Calculated properties

r²SCAN predicts that tetragonal Zn$_{2}$PtTi$_{5}$(100) (space group I4/mmm) (5.7 Å film) (remark: doubtful: it includes the strain energy of another functional's geometry) has an E$_{surf}$ of 1.9 J/m2.

r2SCAN+D3(BJ) gives a sheet of H3CdSI3 (space group P1) (1 layer) a calculated E$_{g}$^dir of 3.399 eV.

GGA-PBEsol predicts that orthorhombic PtTa$_{8}$(001) (space group Fmmm) (13.6 Å film) has a workfunction of 4.8 eV.

TM gives Sb$_\text{Si}$ (site 1 of 2) in tetragonal MoSi$_{7}$C$_{8}$ (space group I-4m2) (1 in 14) a N(E) within ~0.4 eV of E$_{F}$ of 0.214 states/eV per atom, a spin polarization P close to the Fermi level of -2.59 %, a total spin magnetic moment of the cell of 3.876 μB and a largest local spin magnetic moment μ$_{spin}$ of 1.403 μB.

WC predicts that zircon-type ZrSiO$_{4}$ has a calculated largest energy gap near the Fermi level of 4.540 eV and a calculated E$_{LUMO}$ − E$_{HOMO}$ of 4.540 eV. Measurements on it find a band gap of 6.5 eV (body-centred tetragonal, approximate).

GGA-PBEsol predicts that orthorhombic NbTaHf$_{2}$Ge$_{2}$ (space group Immm) has a frequency of the lowest Γ-point optical mode (negative values denote imaginary frequencies) of 90.13 cm-1.

r2SCAN+SOC gives the (10-11) surface of Ti8Ta6Al (space group R-3) (11.8 Å film) a N(E) within ~0.2 eV of E$_{F}$ of 1.125 states/eV per atom.

GGA-PBEsol gives a (100)-cut slab of RhMnSrGe$_{2}$ (about 8 Å thick, with Cu for the outermost Mn) a mean nearest-neighbor separation of 2.540 Å, an out-of-plane distance between the outermost atoms of 6.418 Å and a nearest-neighbour distance from a substitution site to the rest of the slab of 2.366 Å.

HSE gives trigonal Sn$_{2}$Zr$_{4}$CN(11-20) (space group P-3m1) (6.6 Å film) (remark: doubtful: it includes the strain energy of another functional's geometry) an E$_{surf}$ of 1.8 J/m2.

HSE gives Se substituting for N in Sc4InGaN2 (space group P-6m2) (1 in 8) a ΔE$_{sub}$ of 2.2 eV.

r²SCAN predicts that orthorhombic Ag$_{2}$Te$_{3}$(010) (space group Immm) (4.3 Å film) has a mean nearest-neighbor separation of 2.735 Å, a vertical distance between the film's topmost and bottommost nuclei of 3.313 Å and a separation of the closest pair of atoms of 2.694 Å.

r²SCAN predicts that monoclinic Zn$_{5}$Au(100) (space group P2$_{1}$/m) (7.7 Å film) has a workfunction of 4.4 eV.